Relaxed structures from a DFT study of an adlayer of CO on Al/Cu-terminated η2-CuAl(001) (axes b < c < a)

They can include metastable forms and reference structures, such as a clean host or a free molecule. Learned potentials proposed many of the starting structures, and made any amorphous part.

A slab (Al60C16Cu55O16), relaxed in rev-vdW-DF2 with the first 80 atoms held:
147
Lattice="11.861 0 0 -5.7262 10.3872 0 0 0 30" pbc="T T F"
Al 3.222 1.439 6
Cu 5.719 1.651 6.026
Al -0.295 3.516 6
Cu 2.202 3.728 6.026
Al 8.048 5.594 6
Cu -1.315 5.806 6.026
Al 4.531 7.671 6
Cu 7.028 7.883 6.026
Al 1.013 9.749 6
Cu 3.511 9.961 6.026
Al 8.217 1.863 6.053
Al 4.699 3.94 6.053
Al 1.182 6.018 6.053
Al -2.335 8.095 6.053
Al 6.008 10.173 6.053
Cu 1.074 1.818 7.314
Cu 9.417 3.895 7.314
Cu 5.9 5.973 7.314
Cu 2.382 8.05 7.314
Cu -1.135 10.128 7.314
Cu 10.333 1.429 7.399
Cu 6.815 3.507 7.399
Cu 3.298 5.584 7.399
Cu -0.219 7.662 7.399
Cu -3.737 9.739 7.399
Al 5.745 1.694 8.638
Al 2.228 3.772 8.638
Al -1.29 5.849 8.638
Al 7.054 7.926 8.638
Al 3.536 10.004 8.638
Al 2.954 0.985 8.86
Al -0.563 3.063 8.86
Al 7.78 5.14 8.86
Al 4.263 7.217 8.86
Al 0.745 9.295 8.86
Al 0.163 0.276 9.083
Al 8.507 2.353 9.083
Al 4.989 4.431 9.083
Al 1.472 6.508 9.083
Al -2.046 8.586 9.083
Cu 7.436 0.541 10.321
Cu 3.919 2.618 10.321
Cu 0.401 4.696 10.321
Cu -3.116 6.773 10.321
Cu 5.227 8.851 10.321
Cu 4.834 0.152 10.406
Cu 1.317 2.229 10.406
Cu -2.201 4.307 10.406
Cu 6.143 6.384 10.406
Cu 2.625 8.462 10.406
Al 9.552 0.107 11.668
Cu 0.189 0.319 11.694
Al 2.686 0.531 11.72
Al 6.035 2.185 11.668
Cu 8.532 2.397 11.694
Al -0.832 2.608 11.72
Al 2.517 4.262 11.668
Cu 5.015 4.474 11.694
Al 7.512 4.686 11.72
Al -1 6.34 11.668
Cu 1.497 6.551 11.694
Al 3.995 6.763 11.72
Al -4.518 8.417 11.668
Cu -2.02 8.629 11.694
Al 0.477 8.841 11.72
Cu 7.404 0.486 12.982
Cu 3.886 2.564 12.982
Cu 0.369 4.641 12.982
Cu -3.148 6.718 12.982
Cu 5.195 8.796 12.982
Cu 4.802 0.097 13.067
Cu 1.284 2.175 13.067
Cu -2.233 4.252 13.067
Cu 6.111 6.33 13.067
Cu 2.593 8.407 13.067
Al 0.214 0.362 14.305
Al 8.557 2.44 14.305
Al 5.04 4.517 14.305
Al 1.523 6.595 14.305
Al -1.995 8.672 14.305
Al 5.737 1.701 14.534
Al 2.287 3.868 14.478
Al -1.297 5.913 14.534
Al 7.107 7.95 14.545
Al 3.605 10.085 14.475
Al 7.821 5.225 14.741
Al 2.959 1.039 14.813
Al -0.523 3.092 14.782
Al 4.294 7.259 14.779
Al 0.772 9.302 14.751
Cu 6.742 3.382 15.816
Cu 7.666 0.844 16.018
Cu -0.338 7.517 16.047
Cu -3.859 9.62 16.036
Cu 10.208 1.312 16.093
Cu 4.127 2.961 16.053
Cu 0.64 5.081 16.093
Cu 3.292 5.414 16.09
Cu 5.431 9.226 16.115
Cu -2.977 7.026 16.243
Al 2.086 3.485 17.343
Al 1.803 7.056 17.287
Cu 0.732 9.435 17.325
Al 3.285 9.608 17.321
Al 8.931 2.973 17.445
Cu -0.446 3.19 17.377
Al 5.465 4.994 17.41
Cu 4.395 7.289 17.384
Al -1.85 9.032 17.35
Cu 3.007 1.092 17.48
Al 5.814 1.595 17.481
Al -1.376 5.614 17.488
Al 6.921 7.79 17.527
Al 0.188 0.611 17.656
C 7.155 3.861 17.714
Cu 8.023 5.591 18.312
O 6.6 2.836 18.581
C 4.392 1.273 18.919
C 1.754 0.937 19.028
C -0.391 3.272 19.226
C 4.465 7.18 19.235
C 0.529 9.509 19.16
C 2.385 3.904 19.283
C 1.665 6.766 19.263
C -2.195 8.748 19.299
C 3.29 9.757 19.335
C 5.219 4.411 19.438
C -0.989 6.104 19.397
C 6.945 8.498 19.405
C 11.083 0.485 19.489
C 8.709 2.436 19.488
O 4.379 1.365 20.09
O 1.873 1.024 20.197
C 8.036 5.803 20.157
O 0.437 9.549 20.308
O -0.349 3.371 20.376
O 2.435 3.896 20.429
O 1.717 6.787 20.413
O 4.513 7.11 20.386
O -2.217 8.816 20.447
O -0.937 6.198 20.546
O 3.084 9.599 20.46
O 11.169 0.593 20.636
O 8.641 2.332 20.622
O 5.238 4.33 20.575
O 6.91 8.617 20.553
O 7.99 5.841 21.299

A slab (Al60C17Cu55O17), relaxed in rev-vdW-DF2 with the first 80 atoms held:
149
Lattice="11.861 0 0 -5.7262 10.3872 0 0 0 30" pbc="T T F"
Al 3.222 1.439 6
Cu 5.719 1.651 6.026
Al -0.295 3.516 6
Cu 2.202 3.728 6.026
Al 8.048 5.594 6
Cu -1.315 5.806 6.026
Al 4.531 7.671 6
Cu 7.028 7.883 6.026
Al 1.013 9.749 6
Cu 3.511 9.961 6.026
Al 8.217 1.863 6.053
Al 4.699 3.94 6.053
Al 1.182 6.018 6.053
Al -2.335 8.095 6.053
Al 6.008 10.173 6.053
Cu 1.074 1.818 7.314
Cu 9.417 3.895 7.314
Cu 5.9 5.973 7.314
Cu 2.382 8.05 7.314
Cu -1.135 10.128 7.314
Cu 10.333 1.429 7.399
Cu 6.815 3.507 7.399
Cu 3.298 5.584 7.399
Cu -0.219 7.662 7.399
Cu -3.737 9.739 7.399
Al 5.745 1.694 8.638
Al 2.228 3.772 8.638
Al -1.29 5.849 8.638
Al 7.054 7.926 8.638
Al 3.536 10.004 8.638
Al 2.954 0.985 8.86
Al -0.563 3.063 8.86
Al 7.78 5.14 8.86
Al 4.263 7.217 8.86
Al 0.745 9.295 8.86
Al 0.163 0.276 9.083
Al 8.507 2.353 9.083
Al 4.989 4.431 9.083
Al 1.472 6.508 9.083
Al -2.046 8.586 9.083
Cu 7.436 0.541 10.321
Cu 3.919 2.618 10.321
Cu 0.401 4.696 10.321
Cu -3.116 6.773 10.321
Cu 5.227 8.851 10.321
Cu 4.834 0.152 10.406
Cu 1.317 2.229 10.406
Cu -2.201 4.307 10.406
Cu 6.143 6.384 10.406
Cu 2.625 8.462 10.406
Al 9.552 0.107 11.668
Cu 0.189 0.319 11.694
Al 2.686 0.531 11.72
Al 6.035 2.185 11.668
Cu 8.532 2.397 11.694
Al -0.832 2.608 11.72
Al 2.517 4.262 11.668
Cu 5.015 4.474 11.694
Al 7.512 4.686 11.72
Al -1 6.34 11.668
Cu 1.497 6.551 11.694
Al 3.995 6.763 11.72
Al -4.518 8.417 11.668
Cu -2.02 8.629 11.694
Al 0.477 8.841 11.72
Cu 7.404 0.486 12.982
Cu 3.886 2.564 12.982
Cu 0.369 4.641 12.982
Cu -3.148 6.718 12.982
Cu 5.195 8.796 12.982
Cu 4.802 0.097 13.067
Cu 1.284 2.175 13.067
Cu -2.233 4.252 13.067
Cu 6.111 6.33 13.067
Cu 2.593 8.407 13.067
Al 0.214 0.362 14.305
Al 8.557 2.44 14.305
Al 5.04 4.517 14.305
Al 1.523 6.595 14.305
Al -1.995 8.672 14.305
Al 5.778 1.738 14.516
Al 2.304 3.842 14.471
Al -1.262 5.925 14.479
Al 7.044 7.999 14.534
Al 3.531 10.03 14.572
Al -0.539 3.08 14.745
Al 2.993 1.02 14.765
Al 7.782 5.167 14.761
Al 4.258 7.248 14.76
Al 0.748 9.369 14.764
Cu -0.314 7.542 15.927
Cu 7.621 0.875 16.044
Cu 0.624 5.014 15.984
Cu -2.987 7.096 16.027
Cu 10.299 1.263 16.07
Cu 4.175 2.986 16.127
Cu 6.742 3.329 16.078
Cu 3.184 5.443 16.078
Cu 5.411 9.183 16.148
Cu -3.763 9.594 16.063
Al 0.632 0.942 17.282
Al 8.828 2.795 17.309
Cu -0.482 3.237 17.33
Al 2.069 3.484 17.343
Al 5.282 4.929 17.346
Cu 3.122 1.125 17.379
Al 5.664 1.332 17.448
Cu 7.891 5.171 17.39
Al -1.427 5.591 17.359
Cu 4.164 7.338 17.386
Al 1.696 6.901 17.507
Al -1.343 9.297 17.488
Al 3.045 9.696 17.501
Al 6.61 7.361 17.603
C -3.576 8.392 17.699
C -0.124 7.758 17.953
C 4.815 10.354 17.956
O -0.758 6.698 18.643
O -2.693 8.641 18.606
O 11.521 0.233 18.751
Cu 0.918 9.212 18.815
C 2.806 0.808 19.199
C 8.685 2.038 19.179
C -0.522 3.34 19.177
C 8.246 5.129 19.212
C 4.06 7.613 19.23
C 2.476 3.674 19.301
C 5.209 4.774 19.335
C 5.719 1.852 19.386
C 1.44 6.247 19.497
C 6.787 7.608 19.718
O 2.621 0.69 20.327
O 8.766 1.883 20.318
O -0.525 3.48 20.322
O 8.507 5.038 20.333
O 2.611 3.571 20.442
O 3.943 7.754 20.371
O 5.664 1.983 20.531
O 5.24 4.828 20.486
C 1.454 9.641 20.52
O 1.383 6.171 20.638
O 7.234 8.068 20.664
C -1.35 8.181 21.472
O 1.777 9.88 21.589
C 11.064 0.149 21.87
O -1.846 7.273 21.936
O -0.065 0.926 22.25
O 9.449 3.495 23.164
C -1.519 4.15 23.411

A slab (Al60C17Cu55O17), relaxed in rev-vdW-DF2 with the first 80 atoms held:
149
Lattice="11.861 0 0 -5.7262 10.3872 0 0 0 30" pbc="T T F"
Al 3.222 1.439 6
Cu 5.719 1.651 6.026
Al -0.295 3.516 6
Cu 2.202 3.728 6.026
Al 8.048 5.594 6
Cu -1.315 5.806 6.026
Al 4.531 7.671 6
Cu 7.028 7.883 6.026
Al 1.013 9.749 6
Cu 3.511 9.961 6.026
Al 8.217 1.863 6.053
Al 4.699 3.94 6.053
Al 1.182 6.018 6.053
Al -2.335 8.095 6.053
Al 6.008 10.173 6.053
Cu 1.074 1.818 7.314
Cu 9.417 3.895 7.314
Cu 5.9 5.973 7.314
Cu 2.382 8.05 7.314
Cu -1.135 10.128 7.314
Cu 10.333 1.429 7.399
Cu 6.815 3.507 7.399
Cu 3.298 5.584 7.399
Cu -0.219 7.662 7.399
Cu -3.737 9.739 7.399
Al 5.745 1.694 8.638
Al 2.228 3.772 8.638
Al -1.29 5.849 8.638
Al 7.054 7.926 8.638
Al 3.536 10.004 8.638
Al 2.954 0.985 8.86
Al -0.563 3.063 8.86
Al 7.78 5.14 8.86
Al 4.263 7.217 8.86
Al 0.745 9.295 8.86
Al 0.163 0.276 9.083
Al 8.507 2.353 9.083
Al 4.989 4.431 9.083
Al 1.472 6.508 9.083
Al -2.046 8.586 9.083
Cu 7.436 0.541 10.321
Cu 3.919 2.618 10.321
Cu 0.401 4.696 10.321
Cu -3.116 6.773 10.321
Cu 5.227 8.851 10.321
Cu 4.834 0.152 10.406
Cu 1.317 2.229 10.406
Cu -2.201 4.307 10.406
Cu 6.143 6.384 10.406
Cu 2.625 8.462 10.406
Al 9.552 0.107 11.668
Cu 0.189 0.319 11.694
Al 2.686 0.531 11.72
Al 6.035 2.185 11.668
Cu 8.532 2.397 11.694
Al -0.832 2.608 11.72
Al 2.517 4.262 11.668
Cu 5.015 4.474 11.694
Al 7.512 4.686 11.72
Al -1 6.34 11.668
Cu 1.497 6.551 11.694
Al 3.995 6.763 11.72
Al -4.518 8.417 11.668
Cu -2.02 8.629 11.694
Al 0.477 8.841 11.72
Cu 7.404 0.486 12.982
Cu 3.886 2.564 12.982
Cu 0.369 4.641 12.982
Cu -3.148 6.718 12.982
Cu 5.195 8.796 12.982
Cu 4.802 0.097 13.067
Cu 1.284 2.175 13.067
Cu -2.233 4.252 13.067
Cu 6.111 6.33 13.067
Cu 2.593 8.407 13.067
Al 0.214 0.362 14.305
Al 8.557 2.44 14.305
Al 5.04 4.517 14.305
Al 1.523 6.595 14.305
Al -1.995 8.672 14.305
Al 5.791 1.745 14.524
Al 7.092 7.966 14.544
Al 3.547 10.071 14.507
Al -1.29 5.823 14.602
Al 2.956 1.04 14.736
Al -0.545 3.098 14.743
Al 2.2 3.78 14.665
Al 7.789 5.144 14.694
Al 0.794 9.374 14.729
Al 4.316 7.231 14.759
Cu -0.317 7.578 15.844
Cu 10.26 1.256 16.009
Cu 6.755 3.343 16.04
Cu -2.903 7.106 16.017
Cu 4.156 3.143 16.135
Cu 3.143 5.514 16.1
Cu 5.485 9.211 16.084
Cu -3.744 9.56 16.11
Cu 7.569 0.816 16.209
Cu 0.569 5.077 16.179
Al 0.589 0.986 17.227
Cu 3.101 1.189 17.168
Cu 8.105 5.131 17.215
Cu -0.598 3.155 17.281
Al 1.816 7.371 17.3
Cu 4.335 7.383 17.326
Al 8.794 2.745 17.352
Al -1.548 9.374 17.37
Al 3.442 9.782 17.436
Al 5.564 1.543 17.467
Al 7.066 7.267 17.69
C 3.759 4.59 17.765
Al 5.735 4.753 17.79
Al -1.305 5.712 17.802
C -0.026 8.101 17.764
C -5.063 9.2 17.767
Cu 1.041 9.769 18.286
Al 1.137 4.546 18.537
O -0.748 7.244 18.625
O -5.257 10.148 18.649
O 2.936 4.285 18.737
C 2.629 1.492 18.92
C -2.841 5.165 19.04
C -0.167 2.839 19.162
C 4.513 7.219 19.175
C 8.437 2.306 19.289
C 1.683 6.67 19.344
C 4.117 10.116 19.342
C 5.436 1.885 19.442
C -1.904 9.183 19.444
C 5.871 4.546 19.831
C 7.366 7.524 19.784
C -0.356 5.033 19.862
O 2.457 1.537 20.059
O -0.343 2.172 20.114
O 8.611 5.083 20.146
C 1.252 9.882 20.133
O 4.488 7.214 20.328
O 8.407 2.262 20.437
O 1.746 7.001 20.454
O 4.285 10.123 20.474
O 5.236 1.824 20.579
O -1.923 9.297 20.579
O 7.287 8.029 20.803
O 5.644 4.622 20.95
O -0.638 5.231 20.979
O 1.261 9.892 21.276
C 2.2 4.061 21.763
O 2.706 3.833 22.75

A slab (Al60C18Cu55O18), relaxed in rev-vdW-DF2 with the first 80 atoms held:
151
Lattice="11.861 0 0 -5.7262 10.3872 0 0 0 30" pbc="T T F"
Al 3.222 1.439 6
Cu 5.719 1.651 6.026
Al -0.295 3.516 6
Cu 2.202 3.728 6.026
Al 8.048 5.594 6
Cu -1.315 5.806 6.026
Al 4.531 7.671 6
Cu 7.028 7.883 6.026
Al 1.013 9.749 6
Cu 3.511 9.961 6.026
Al 8.217 1.863 6.053
Al 4.699 3.94 6.053
Al 1.182 6.018 6.053
Al -2.335 8.095 6.053
Al 6.008 10.173 6.053
Cu 1.074 1.818 7.314
Cu 9.417 3.895 7.314
Cu 5.9 5.973 7.314
Cu 2.382 8.05 7.314
Cu -1.135 10.128 7.314
Cu 10.333 1.429 7.399
Cu 6.815 3.507 7.399
Cu 3.298 5.584 7.399
Cu -0.219 7.662 7.399
Cu -3.737 9.739 7.399
Al 5.745 1.694 8.638
Al 2.228 3.772 8.638
Al -1.29 5.849 8.638
Al 7.054 7.926 8.638
Al 3.536 10.004 8.638
Al 2.954 0.985 8.86
Al -0.563 3.063 8.86
Al 7.78 5.14 8.86
Al 4.263 7.217 8.86
Al 0.745 9.295 8.86
Al 0.163 0.276 9.083
Al 8.507 2.353 9.083
Al 4.989 4.431 9.083
Al 1.472 6.508 9.083
Al -2.046 8.586 9.083
Cu 7.436 0.541 10.321
Cu 3.919 2.618 10.321
Cu 0.401 4.696 10.321
Cu -3.116 6.773 10.321
Cu 5.227 8.851 10.321
Cu 4.834 0.152 10.406
Cu 1.317 2.229 10.406
Cu -2.201 4.307 10.406
Cu 6.143 6.384 10.406
Cu 2.625 8.462 10.406
Al 9.552 0.107 11.668
Cu 0.189 0.319 11.694
Al 2.686 0.531 11.72
Al 6.035 2.185 11.668
Cu 8.532 2.397 11.694
Al -0.832 2.608 11.72
Al 2.517 4.262 11.668
Cu 5.015 4.474 11.694
Al 7.512 4.686 11.72
Al -1 6.34 11.668
Cu 1.497 6.551 11.694
Al 3.995 6.763 11.72
Al -4.518 8.417 11.668
Cu -2.02 8.629 11.694
Al 0.477 8.841 11.72
Cu 7.404 0.486 12.982
Cu 3.886 2.564 12.982
Cu 0.369 4.641 12.982
Cu -3.148 6.718 12.982
Cu 5.195 8.796 12.982
Cu 4.802 0.097 13.067
Cu 1.284 2.175 13.067
Cu -2.233 4.252 13.067
Cu 6.111 6.33 13.067
Cu 2.593 8.407 13.067
Al 0.214 0.362 14.305
Al 8.557 2.44 14.305
Al 5.04 4.517 14.305
Al 1.523 6.595 14.305
Al -1.995 8.672 14.305
Al 2.292 3.847 14.464
Al 7.079 7.957 14.495
Al 3.548 10.041 14.543
Al 5.764 1.682 14.59
Al -1.276 5.872 14.566
Al -0.517 3.071 14.729
Al 7.807 5.181 14.723
Al 2.948 1.016 14.755
Al 4.259 7.221 14.758
Al 0.802 9.359 14.82
Cu 6.731 3.416 15.943
Cu 10.204 1.349 15.973
Cu 0.602 5 16.015
Cu -2.965 7.093 15.963
Cu -0.269 7.546 15.992
Cu 5.454 9.138 16.016
Cu -3.833 9.581 15.971
Cu 7.678 0.843 16.123
Cu 4.101 2.926 16.051
Cu 3.204 5.399 16.108
Al 2.004 3.392 17.292
Cu 2.974 0.979 17.365
Al 8.746 2.932 17.44
Cu -0.576 3.175 17.363
Cu 4.281 7.332 17.355
Al 0.177 0.597 17.463
Al 5.774 1.564 17.499
Al 5.296 4.997 17.482
Al -1.624 5.532 17.494
Al 1.74 6.883 17.533
Al 6.801 7.624 17.523
Al 3.456 9.823 17.496
Al -1.743 8.897 17.596
C 6.928 3.839 17.975
C -3.236 6.805 17.981
C -0.069 7.693 18.075
C 4.492 0.433 18.597
O -0.532 6.449 18.611
O 6.279 2.802 18.715
O -2.798 7.93 18.707
C 1.611 0.635 18.897
C 10.519 0.036 19.031
Cu 7.996 5.201 18.951
C -0.428 3.197 19.209
C 2.577 3.279 19.207
C 4.017 7.572 19.167
C 8.56 2.23 19.407
C 1.631 6.022 19.438
C 4.946 4.844 19.534
C 6.847 8.125 19.562
Cu 0.254 8.79 19.727
O 4.474 0.479 19.825
O 1.792 0.492 20.05
O 10.642 0.086 20.202
O 2.784 3.013 20.31
O 3.915 7.716 20.314
O -0.363 3.237 20.36
O 8.578 2.063 20.537
O 1.642 5.797 20.562
O 4.919 4.926 20.674
O 6.812 8.218 20.697
C 1.604 9.56 20.742
C 8.188 5.136 20.778
C -1.133 8.237 20.956
O 2.343 9.86 21.556
O -1.935 7.97 21.713
O 8.316 5.058 21.912
C 5.37 1.369 22.599
O 5.045 2.455 22.633
C -0.292 5.146 23.071
O -0.002 4.228 23.669

A slab (Al60C18Cu55O18), relaxed in rev-vdW-DF2 with the first 80 atoms held:
151
Lattice="11.861 0 0 -5.7262 10.3872 0 0 0 30" pbc="T T F"
Al 3.222 1.439 6
Cu 5.719 1.651 6.026
Al -0.295 3.516 6
Cu 2.202 3.728 6.026
Al 8.048 5.594 6
Cu -1.315 5.806 6.026
Al 4.531 7.671 6
Cu 7.028 7.883 6.026
Al 1.013 9.749 6
Cu 3.511 9.961 6.026
Al 8.217 1.863 6.053
Al 4.699 3.94 6.053
Al 1.182 6.018 6.053
Al -2.335 8.095 6.053
Al 6.008 10.173 6.053
Cu 1.074 1.818 7.314
Cu 9.417 3.895 7.314
Cu 5.9 5.973 7.314
Cu 2.382 8.05 7.314
Cu -1.135 10.128 7.314
Cu 10.333 1.429 7.399
Cu 6.815 3.507 7.399
Cu 3.298 5.584 7.399
Cu -0.219 7.662 7.399
Cu -3.737 9.739 7.399
Al 5.745 1.694 8.638
Al 2.228 3.772 8.638
Al -1.29 5.849 8.638
Al 7.054 7.926 8.638
Al 3.536 10.004 8.638
Al 2.954 0.985 8.86
Al -0.563 3.063 8.86
Al 7.78 5.14 8.86
Al 4.263 7.217 8.86
Al 0.745 9.295 8.86
Al 0.163 0.276 9.083
Al 8.507 2.353 9.083
Al 4.989 4.431 9.083
Al 1.472 6.508 9.083
Al -2.046 8.586 9.083
Cu 7.436 0.541 10.321
Cu 3.919 2.618 10.321
Cu 0.401 4.696 10.321
Cu -3.116 6.773 10.321
Cu 5.227 8.851 10.321
Cu 4.834 0.152 10.406
Cu 1.317 2.229 10.406
Cu -2.201 4.307 10.406
Cu 6.143 6.384 10.406
Cu 2.625 8.462 10.406
Al 9.552 0.107 11.668
Cu 0.189 0.319 11.694
Al 2.686 0.531 11.72
Al 6.035 2.185 11.668
Cu 8.532 2.397 11.694
Al -0.832 2.608 11.72
Al 2.517 4.262 11.668
Cu 5.015 4.474 11.694
Al 7.512 4.686 11.72
Al -1 6.34 11.668
Cu 1.497 6.551 11.694
Al 3.995 6.763 11.72
Al -4.518 8.417 11.668
Cu -2.02 8.629 11.694
Al 0.477 8.841 11.72
Cu 7.404 0.486 12.982
Cu 3.886 2.564 12.982
Cu 0.369 4.641 12.982
Cu -3.148 6.718 12.982
Cu 5.195 8.796 12.982
Cu 4.802 0.097 13.067
Cu 1.284 2.175 13.067
Cu -2.233 4.252 13.067
Cu 6.111 6.33 13.067
Cu 2.593 8.407 13.067
Al 0.214 0.362 14.305
Al 8.557 2.44 14.305
Al 5.04 4.517 14.305
Al 1.523 6.595 14.305
Al -1.995 8.672 14.305
Al -1.265 5.876 14.525
Al 5.765 1.731 14.558
Al 2.236 3.704 14.552
Al 7.015 7.973 14.586
Al 3.547 10.039 14.601
Al -0.567 3.084 14.7
Al 7.765 5.138 14.673
Al 0.816 9.341 14.745
Al 2.974 1.004 14.808
Al 4.313 7.404 15.159
Cu 3.186 5.427 15.728
Cu 0.56 4.985 15.849
Cu -2.951 7.012 15.805
Cu 10.284 1.358 16.015
Cu 6.746 3.41 15.961
Cu -0.231 7.511 15.974
Cu 4.086 3.026 16.122
Cu 5.556 9.361 16.148
Cu -3.652 9.503 16.142
Cu 7.604 0.889 16.178
Al -0.884 9.761 16.963
Al 0.698 1.054 17.223
C 4.102 6.447 17.183
Cu 3.214 1.115 17.325
Cu -0.514 3.258 17.316
Cu 7.846 5.294 17.296
Al 8.817 2.942 17.353
Al 5.227 4.801 17.461
Al 5.735 1.887 17.656
Al 3.739 10.149 17.665
C -5.013 9.182 17.814
Al 1.718 5.196 17.907
Al -1.461 5.488 18.007
Cu 5.388 7.777 17.963
O 2.958 6.563 18.133
Al -3.705 7.659 18.051
C -0.772 8.113 18.108
C 3.751 3.493 18.268
C 0.422 7.46 18.335
Cu 7.201 0.185 18.524
O -1.882 7.33 18.455
Al 2.254 8.175 18.54
O -5.143 10.261 18.647
O 0.301 6.098 18.744
O 2.586 3.917 18.777
C 6.846 5.152 18.95
C 2.897 0.862 19.143
C -0.041 2.863 19.057
C 8.296 2.394 19.244
C 4.798 2.946 19.166
C 10.06 0.113 19.563
C 5.067 7.534 19.82
C -1.911 5.05 20.029
C 6.257 0.001 20.11
O 6.868 5.082 20.125
O 0.126 2.624 20.177
C -3.818 7.988 20.157
O 2.863 0.733 20.28
O 8.184 2.463 20.399
O 4.841 2.982 20.388
C 2.327 8.154 20.613
O 10.216 0.251 20.694
O 5.162 7.277 20.935
O -2.201 4.766 21.091
O -0.056 10.335 21.092
O -3.96 8.311 21.236
C 2.436 4.921 21.579
O 2.418 8.337 21.735
O 2.282 4.013 22.24
O 6.658 3.528 23.13
C 5.842 4.314 23.072

A slab (Al60C18Cu55O18), relaxed in rev-vdW-DF2 with the first 80 atoms held:
151
Lattice="11.861 0 0 -5.7262 10.3872 0 0 0 30" pbc="T T F"
Al 3.222 1.439 6
Cu 5.719 1.651 6.026
Al -0.295 3.516 6
Cu 2.202 3.728 6.026
Al 8.048 5.594 6
Cu -1.315 5.806 6.026
Al 4.531 7.671 6
Cu 7.028 7.883 6.026
Al 1.013 9.749 6
Cu 3.511 9.961 6.026
Al 8.217 1.863 6.053
Al 4.699 3.94 6.053
Al 1.182 6.018 6.053
Al -2.335 8.095 6.053
Al 6.008 10.173 6.053
Cu 1.074 1.818 7.314
Cu 9.417 3.895 7.314
Cu 5.9 5.973 7.314
Cu 2.382 8.05 7.314
Cu -1.135 10.128 7.314
Cu 10.333 1.429 7.399
Cu 6.815 3.507 7.399
Cu 3.298 5.584 7.399
Cu -0.219 7.662 7.399
Cu -3.737 9.739 7.399
Al 5.745 1.694 8.638
Al 2.228 3.772 8.638
Al -1.29 5.849 8.638
Al 7.054 7.926 8.638
Al 3.536 10.004 8.638
Al 2.954 0.985 8.86
Al -0.563 3.063 8.86
Al 7.78 5.14 8.86
Al 4.263 7.217 8.86
Al 0.745 9.295 8.86
Al 0.163 0.276 9.083
Al 8.507 2.353 9.083
Al 4.989 4.431 9.083
Al 1.472 6.508 9.083
Al -2.046 8.586 9.083
Cu 7.436 0.541 10.321
Cu 3.919 2.618 10.321
Cu 0.401 4.696 10.321
Cu -3.116 6.773 10.321
Cu 5.227 8.851 10.321
Cu 4.834 0.152 10.406
Cu 1.317 2.229 10.406
Cu -2.201 4.307 10.406
Cu 6.143 6.384 10.406
Cu 2.625 8.462 10.406
Al 9.552 0.107 11.668
Cu 0.189 0.319 11.694
Al 2.686 0.531 11.72
Al 6.035 2.185 11.668
Cu 8.532 2.397 11.694
Al -0.832 2.608 11.72
Al 2.517 4.262 11.668
Cu 5.015 4.474 11.694
Al 7.512 4.686 11.72
Al -1 6.34 11.668
Cu 1.497 6.551 11.694
Al 3.995 6.763 11.72
Al -4.518 8.417 11.668
Cu -2.02 8.629 11.694
Al 0.477 8.841 11.72
Cu 7.404 0.486 12.982
Cu 3.886 2.564 12.982
Cu 0.369 4.641 12.982
Cu -3.148 6.718 12.982
Cu 5.195 8.796 12.982
Cu 4.802 0.097 13.067
Cu 1.284 2.175 13.067
Cu -2.233 4.252 13.067
Cu 6.111 6.33 13.067
Cu 2.593 8.407 13.067
Al 0.214 0.362 14.305
Al 8.557 2.44 14.305
Al 5.04 4.517 14.305
Al 1.523 6.595 14.305
Al -1.995 8.672 14.305
Al 7.1 8.006 14.441
Al 2.293 3.801 14.507
Al -1.251 5.919 14.494
Al 3.498 10.057 14.542
Al 5.782 1.692 14.573
Al -0.516 3.09 14.725
Al 7.796 5.183 14.745
Al 4.262 7.225 14.742
Al 2.966 1.008 14.805
Al 0.79 9.387 14.885
Cu 10.248 1.324 15.925
Cu 6.731 3.411 16.006
Cu 0.627 4.985 15.981
Cu 3.171 5.444 16.036
Cu -2.972 7.102 16.021
Cu -0.305 7.525 15.997
Cu 5.386 9.171 15.952
Cu -3.824 9.529 16.045
Cu 4.16 2.935 16.083
Cu 7.647 0.929 16.198
Al 8.87 2.909 17.271
Cu -0.412 3.115 17.297
Al 5.243 5.005 17.348
Al -1.521 5.425 17.31
Cu 4.128 7.441 17.316
Al 6.718 7.548 17.262
Al 0.204 0.565 17.44
Cu 3.096 0.95 17.406
Al 2.157 3.488 17.442
Cu 7.797 5.255 17.375
Al 1.663 6.895 17.505
Al -1.792 8.893 17.549
Al 3.438 9.908 17.514
Al 5.847 1.789 17.659
C -0.192 7.649 18.095
O -0.885 6.499 18.619
C 4.57 0.532 18.731
C 1.688 0.695 18.867
C 10.568 0.111 19.011
C -0.121 3.108 19.121
C 3.91 7.618 19.144
C 4.524 4.584 19.215
C 7.835 5.322 19.227
C 6.619 8.065 19.207
C 8.905 2.627 19.257
C 3.194 3.508 19.307
C 1.558 5.863 19.342
C -2.435 8.255 19.444
C 6.18 2.565 19.516
Cu 0.63 8.687 19.561
O 4.494 0.34 19.924
O 1.774 0.54 20.027
O 10.69 0.186 20.18
O 0.035 3.089 20.262
O 4.783 5.118 20.26
O 3.732 7.798 20.275
O 6.54 8.232 20.34
C 1.783 9.982 20.267
O 9.069 2.642 20.395
O 2.94 3.017 20.36
O 7.869 5.402 20.374
O 1.513 5.598 20.455
O -2.596 8.073 20.556
O 6.179 2.563 20.666
O 8.075 0.191 21.06
C 0.124 8.027 21.325
C -1.485 4.881 22.392
O -0.05 7.828 22.427
C 3.349 6.472 23.13
O -1.717 4.2 23.267
O 4.383 6.137 23.448
